| compound | system | theory | remark | result |
|---|---|---|---|---|
| MoOCp adsorbed on Mo(111) | - | rev-vdW-DF2 | this method missed its lab check | E_f (vs. Mo(s), CH₄(g), H₂O(g), H₂(g)) 2.26 eV |
| Cl-for-O substitution in amorphous In-Zn oxide with 1 In to every 2 Zn | site: O, original coordination: 2 Zn (1.87, 1.89 Å) + 1 In (2.13 Å), Fermi level: CBM, reference states: ½Cl₂ and ½O₂ | HSE06 (relaxed in HSE06) | a learned potential made the glass; not checked against measurements; one site in one model; includes a lasting rearrangement of the glass | formation energy at charge -1 2.61 eV |
| F-for-O substitution in amorphous In-Zn oxide with 2 In to every 1 Zn | site: O, original neighbors: In 2.11 Å, In 2.14 Å, In 2.16 Å, Zn 2.39 Å, Fermi level: CBM, reference states: ½F₂ and ½O₂ | r²SCAN | a learned potential made the glass; not checked against measurements; one site in one model; in a larger cell the conduction band may take its electrons; includes a lasting rearrangement of the glass | formation energy at charge -1 0.15 eV |
| CHNC(CH₃)NC adsorbed on the Rh(111) surface | - | optB88-vdW//rev-vdW-DF2 | the same calculation in rev-vdW-DF2 missed its lab check | formation energy w.r.t. CH₄(g) + NH₃(g) + H₂(g) 4.46 eV |
| CCHCH₂CO adsorbed on the Ru(0001) surface | - | rev-vdW-DF2 | this method missed its lab check | formation energy w.r.t. CH₄(g) + H₂O(g) + H₂(g) 3.41 eV |
| SiC adsorbate on Si-terminated RhSi(011) with the MnP structure (lattice axes b < a < c) | - | RPBE//rev-vdW-DF2 | the same calculation in rev-vdW-DF2 missed its lab check; the surface itself rearranges | formation energy w.r.t. CH₄(g) + SiH₄(g) + H₂(g) 3.08 eV |
| O vacancy filled by one H in amorphous In-Sn-Zn oxide, In:Sn:Zn atomic ratio 3:1:2 | mean over sites, Fermi level at the conduction band minimum, against ½O₂ and ½H₂ | HISS | a learned potential made the glass; not checked against measurements | formation energy at charge +1 3.22 eV |
| atomic Al adsorbed on Ni(111) | - | optB88-vdW//rev-vdW-DF2 | the same calculation in rev-vdW-DF2 missed its lab check | formation energy referenced to solid Al -0.73 eV |
| N occupying the oxygen site in a-InGaZnO₄ cooled from the melt at 270 K/ps | mean over sites, Fermi level at the conduction band minimum, against ½N₂ and ½O₂ | HSE06 | a learned potential made the glass; not checked against measurements, and a related check on crystals missed | formation energy at charge +1 5.55 eV; formation energy at charge -1 3.83 eV |
| MoO(NH2)Cl4 adsorbed on Mo/N-terminated β-Mo2N(001) | - | r²SCAN+rVV10//rev-vdW-DF2 | the same calculation in rev-vdW-DF2 missed its lab check; may include the slab's own magnetism; some starts fell apart, so it may be short-lived | formation energy referenced to solid Mo and gas-phase HCl, NH₃, H₂O and H₂ -7.21 eV |
| O-site vacancy in 3:1 In:Ga amorphous oxide (cation atomic ratio) | mean over sites, Fermi level at the conduction band minimum, against ½O₂ | DD-PBE0 | a learned potential made the glass; not checked against measurements | formation energy at charge +2 3.23 eV |
| interstitial H near the Si₄O₅N₂/Si(001) interface | 0.9 Å into the Si from interface 1, bonded to 1 N at charge +1, bonded to 1 Si at charge -1, Fermi level at the VBM of Si, against H2 molecules | HSE06 | one site in one model; a lower state of another sort isn't counted; not checked against measurements | formation energy of the defect with charge q = 0 1.50 eV |
| AlH₃Cl adsorbed on the W(110) surface | - | rev-vdW-DF2 | this method missed its lab check | E_f [reference phases: Al(s), HCl(g), H₂(g)] -4.06 eV |
| CN adsorbed on the Si-terminated TaSi₂(101̄2) surface | - | RPBE//rev-vdW-DF2 | the same calculation in rev-vdW-DF2 missed its lab check; the surface itself rearranges | formation energy w.r.t. CH₄(g) + NH₃(g) + H₂(g) 2.59 eV |
| CHNH adsorbed on the Al-terminated Al₃Ta(110) surface | - | rev-vdW-DF2 | this method missed its lab check | formation energy w.r.t. CH₄(g) + NH₃(g) + H₂(g) 1.45 eV |
| interstitial F in amorphous In-Ga-Zn oxide (In:Ga:Zn = 10:1:1) | at a site where it rests at charge -1 as a fluoride ion, with F bonded to Zn at 1.98 Å, In at 2.22 Å, In at 2.54 Å, Fermi level at the conduction band minimum, against ½F2 | DD-PBE0 | a learned potential made the glass; not checked against measurements; one site in one model | formation energy at charge -1 -3.29 eV |
| interstitial O₂ in an amorphous In–Ga–Zn oxide with atomic ratio In:Ga:Zn = 1:2:1 | at a site beside a void where it rests at charge 0 as a triplet O2 molecule, with O bonded to In at 2.59 Å, and O bonded to In at 2.45 Å, Fermi level at the conduction band minimum, against O2 gas | r²SCAN | a learned potential made the glass; not checked against measurements, and a related check on crystals missed; without dispersion; one site in one model | formation energy at charge 0 0.29 eV; formation energy at charge -2 -1.05 eV |
| one N atom replacing one O atom in amorphous In-Ga-Zn oxide (In:Ga:Zn atomic ratio 3:1:1) | mean over sites, Fermi level at the conduction band minimum, against ½N₂ and ½O₂ | HSE06 | a learned potential made the glass; not checked against measurements, and a related check on crystals missed; a single hole may be bound too weakly | formation energy at charge 0 4.65 eV |
| Ta(HF)(NH)F adsorbed on the N termination of epsilon-TaN(101̄1) | - | optB88-vdW//rev-vdW-DF2 | the same calculation in rev-vdW-DF2 missed its lab check | E_f (vs. Ta(s), HF(g), NH₃(g), H₂(g)) -3.96 eV |
| +2 charged peroxide defect (self-trapped holes) in amorphous Ga₂O₃ | on atoms within a few Å of an O site at the top of the valence band, originally bonded to Ga at 1.84 Å, Ga at 1.90 Å, Fermi level at the conduction band minimum, against the perfect film | HSE06 | a learned potential made the glass; not checked against measurements, and a related check on crystals missed; one site in one model; includes a lasting rearrangement of the glass | formation energy at charge +2 4.76 eV |
| fluorine interstitial defect in a-In-Zn-O, In/Zn = 5/1 | fluoride bridging three In atoms when the charge is -1, In–F bonds 2.19 Å, 2.25 Å and 2.34 Å long, E_F at the conduction band bottom, F chemical potential taken from ½F₂ | HSE06 | a learned potential made the glass; not checked against measurements; one site in one model | formation energy at charge -1 -2.60 eV |
| Ni(CH3C(CH2)CH3)Cl adsorbed on Al/Ni-terminated NiAl(110) | - | optB88-vdW//rev-vdW-DF2 | the same calculation in rev-vdW-DF2 missed its lab check | E_f (vs. Ni(s), CH₄(g), HCl(g), H₂(g)) 1.43 eV |
| an O vacancy near the interface of orthorhombic Hf0.5Zr0.5O2(100) on amorphous SiO2 | 0.7 Å into the amorphous SiO2 from interface 2, at a site bonded to 1 Hf + 1 Si, Fermi level at the VBM of orthorhombic Hf0.5Zr0.5O2, against O2 molecules | r²SCAN | one site in one model; includes a wider rearrangement of the stack; not checked against measurements | formation energy of the defect with charge q = 0 4.51 eV |
| N-for-O substitution in amorphous Ga-Zn oxide with 1 Ga to every 5 Zn | mean over sites, Fermi level at the conduction band minimum, against ½N₂ and ½O₂ | HISS | a learned potential made the glass; not checked against measurements, and a related check on crystals missed | formation energy at charge +1 6.48 eV; formation energy at charge -1 3.49 eV |